{"formula": "monoclinic HfO2", "case": "Sn incorporated on the Hf sublattice paired with Si incorporated on the Hf sublattice, in its lowest form at each charge", "xc": "HSE", "remark": "the supercell may bias an open shell's anisotropy; not checked against measurements", "lowest eigenvalue of the elastic dipole tensor in charge state +1, with the Fermi level at the VBM (positive for lattice expansion) [eV]": -7.4, "middle eigenvalue of the elastic dipole tensor, charge state +1, E_F at the valence band maximum (positive for lattice expansion) [eV]": 6.9, "highest elastic dipole principal value for the defect with charge +1, Fermi level at the top of the valence band (expansion positive) [eV]": 13.1}
{"formula": "corundum (Al2O3)", "case": "vanadium in an interstitial position, in the lowest form on its migration path", "xc": "r²SCAN", "remark": "the supercell may bias an open shell's anisotropy; not checked against measurements", "lowest eigenvalue of the elastic dipole tensor in charge state +2, with the Fermi level at the VBM (positive for lattice expansion) [eV]": 12.2, "middle eigenvalue of the elastic dipole tensor, charge state +2, E_F at the valence band maximum (positive for lattice expansion) [eV]": 12.2, "highest elastic dipole principal value for the defect with charge +2, Fermi level at the top of the valence band (expansion positive) [eV]": 42.3}
{"formula": "diamond-cubic Ge", "case": "Ga on a lattice site paired with As on a lattice site, in its lowest form at each charge", "xc": "r²SCAN", "algebraically smallest eigenvalue of P_ij, the elastic dipole tensor, in the 0 charge state (positive if the crystal expands) [eV]": 0.4, "intermediate eigenvalue of the elastic dipole tensor in charge state 0 (positive for lattice expansion) [eV]": 0.7, "maximum eigenvalue of the elastic dipole tensor P_ij for q = 0 (positive = expansive) [eV]": 0.7}
{"formula": "4H-SiC", "sg": "P63mc", "case": "Be on Si's site next to Cl on C's site, in its lowest form at each charge", "xc": "HSE", "remark": "not checked against measurements", "lowest eigenvalue of the elastic dipole tensor in charge state +1, with the Fermi level at the VBM (positive for lattice expansion) [eV]": 6.6, "middle eigenvalue of the elastic dipole tensor, charge state +1, E_F at the valence band maximum (positive for lattice expansion) [eV]": 11.1, "highest elastic dipole principal value for the defect with charge +1, Fermi level at the top of the valence band (expansion positive) [eV]": 11.7}
{"formula": "HfO4Zr", "sg": "Pc, no. 7", "case": "Ti incorporated on the Hf sublattice paired with F incorporated on the O sublattice, an ordered alloy, in its lowest form at each charge", "xc": "DD-r2SCAN", "remark": "the supercell may bias an open shell's anisotropy; not checked against measurements", "algebraically smallest eigenvalue of P_ij, the elastic dipole tensor, in the 0 charge state (positive if the crystal expands) [eV]": -4.3, "intermediate eigenvalue of the elastic dipole tensor in charge state 0 (positive for lattice expansion) [eV]": -1.4, "maximum eigenvalue of the elastic dipole tensor P_ij for q = 0 (positive = expansive) [eV]": 0.2}
{"formula": "2H-AlN", "case": "Si incorporated on the Al sublattice paired with Ca incorporated on the Al sublattice, in its lowest form at each charge", "xc": "HSE", "remark": "not checked against measurements", "algebraically smallest eigenvalue of P_ij, the elastic dipole tensor, in the 0 charge state (positive if the crystal expands) [eV]": 8.1, "intermediate eigenvalue of the elastic dipole tensor in charge state 0 (positive for lattice expansion) [eV]": 11.7, "maximum eigenvalue of the elastic dipole tensor P_ij for q = 0 (positive = expansive) [eV]": 15.1}
{"formula": "CaF2", "sg": "Fm-3m, no. 225", "case": "O incorporated on the F sublattice paired with O incorporated on the F sublattice, in its lowest form at each charge", "xc": "r²SCAN", "remark": "the supercell may bias an open shell's anisotropy; not checked against measurements", "lowest eigenvalue of the elastic dipole tensor in charge state +2, with the Fermi level at the VBM (positive for lattice expansion) [eV]": 5.3, "middle eigenvalue of the elastic dipole tensor, charge state +2, E_F at the valence band maximum (positive for lattice expansion) [eV]": 7.7, "highest elastic dipole principal value for the defect with charge +2, Fermi level at the top of the valence band (expansion positive) [eV]": 11.4}
{"formula": "diamond cubic Si", "sg": "Fd-3m, no. 227", "case": "Co in an interstitial position paired with C on a lattice site, in its lowest form at each charge", "xc": "HSE", "algebraically smallest eigenvalue of P_ij, the elastic dipole tensor, in the 0 charge state (positive if the crystal expands) [eV]": -18.4, "intermediate eigenvalue of the elastic dipole tensor in charge state 0 (positive for lattice expansion) [eV]": -14.6, "maximum eigenvalue of the elastic dipole tensor P_ij for q = 0 (positive = expansive) [eV]": -10.8}
{"formula": "wurtzite GaN", "case": "Sn incorporated on the Ga sublattice paired with Li incorporated on the Ga sublattice, in its lowest form at each charge", "xc": "HSE", "remark": "the spin is unsure; not checked against measurements", "lowest eigenvalue of the elastic dipole tensor in charge state +1, with the Fermi level at the VBM (positive for lattice expansion) [eV]": 9.5, "middle eigenvalue of the elastic dipole tensor, charge state +1, E_F at the valence band maximum (positive for lattice expansion) [eV]": 12.2, "highest elastic dipole principal value for the defect with charge +1, Fermi level at the top of the valence band (expansion positive) [eV]": 13.6}
{"formula": "alpha-quartz SiO2", "sg": "P3221", "case": "Hf on Si's site next to Mg on Si's site, in its lowest form at each charge", "xc": "DD-r2SCAN", "remark": "the pair may not be bound; not checked against measurements", "lowest eigenvalue of the elastic dipole tensor in charge state -2, with the Fermi level at the VBM (positive for lattice expansion) [eV]": -6.2, "middle eigenvalue of the elastic dipole tensor, charge state -2, E_F at the valence band maximum (positive for lattice expansion) [eV]": 9.1, "highest elastic dipole principal value for the defect with charge -2, Fermi level at the top of the valence band (expansion positive) [eV]": 20.3}
{"formula": "bixbyite In2O3", "sg": "Ia-3", "case": "Mg on In's site next to N on O's site, in its lowest form at each charge", "xc": "HSE", "remark": "the supercell may bias an open shell's anisotropy; not checked against measurements", "lowest eigenvalue of the elastic dipole tensor in charge state +1, with the Fermi level at the VBM (positive for lattice expansion) [eV]": -4.4, "middle eigenvalue of the elastic dipole tensor, charge state +1, E_F at the valence band maximum (positive for lattice expansion) [eV]": 1.3, "highest elastic dipole principal value for the defect with charge +1, Fermi level at the top of the valence band (expansion positive) [eV]": 3.1}
{"formula": "baddeleyite (O2Zr)", "case": "Sr incorporated on the Zr sublattice paired with Si incorporated on the Zr sublattice, in its lowest form at each charge", "xc": "HSE", "remark": "not checked against measurements", "lowest eigenvalue of the elastic dipole tensor in charge state -2, with the Fermi level at the VBM (positive for lattice expansion) [eV]": 16.1, "middle eigenvalue of the elastic dipole tensor, charge state -2, E_F at the valence band maximum (positive for lattice expansion) [eV]": 20.3, "highest elastic dipole principal value for the defect with charge -2, Fermi level at the top of the valence band (expansion positive) [eV]": 29.6}
{"formula": "zinc-blende ZnSe", "sg": "F-43m", "case": "Cl on Se's site next to In on Zn's site, in its lowest form at each charge", "xc": "r²SCAN", "remark": "the pair may not be bound; not checked against measurements", "lowest eigenvalue of the elastic dipole tensor in charge state +2, with the Fermi level at the VBM (positive for lattice expansion) [eV]": 8.8, "middle eigenvalue of the elastic dipole tensor, charge state +2, E_F at the valence band maximum (positive for lattice expansion) [eV]": 9.7, "highest elastic dipole principal value for the defect with charge +2, Fermi level at the top of the valence band (expansion positive) [eV]": 9.7}
{"formula": "beta-Ga2O3", "sg": "C2/m", "case": "S on O's site next to Zn on Ga's site, in its lowest form at each charge", "xc": "HSE", "remark": "not checked against measurements", "lowest eigenvalue of the elastic dipole tensor in charge state -1, with the Fermi level at the VBM (positive for lattice expansion) [eV]": 12.2, "middle eigenvalue of the elastic dipole tensor, charge state -1, E_F at the valence band maximum (positive for lattice expansion) [eV]": 15.6, "highest elastic dipole principal value for the defect with charge -1, Fermi level at the top of the valence band (expansion positive) [eV]": 18.5}
{"formula": "rutile GeO2", "sg": "P42/mnm", "case": "Au on Ge's site, in its lowest form at each charge", "xc": "r²SCAN", "remark": "the supercell may bias an open shell's anisotropy; not checked against measurements", "algebraically smallest eigenvalue of P_ij, the elastic dipole tensor, in the 0 charge state (positive if the crystal expands) [eV]": 9.9, "intermediate eigenvalue of the elastic dipole tensor in charge state 0 (positive for lattice expansion) [eV]": 16.1, "maximum eigenvalue of the elastic dipole tensor P_ij for q = 0 (positive = expansive) [eV]": 20.3}
{"formula": "rhombohedral AlLaO3", "case": "Sc incorporated on the Al sublattice, in its lowest form at each charge", "xc": "HSE", "remark": "rough, as the host's stress is far from linear; not checked against measurements", "algebraically smallest eigenvalue of P_ij, the elastic dipole tensor, in the 0 charge state (positive if the crystal expands) [eV]": 14.3, "intermediate eigenvalue of the elastic dipole tensor in charge state 0 (positive for lattice expansion) [eV]": 16.5, "maximum eigenvalue of the elastic dipole tensor P_ij for q = 0 (positive = expansive) [eV]": 16.5}